Computed values

formula & space group & functional & calculated direct band gap [eV] \\
\hline
SrHfP2O8 & P-3m1 & HSE06 & 6.086 \\
InAl3P2Sb2 & Cm & HSE06 & 1.332 \\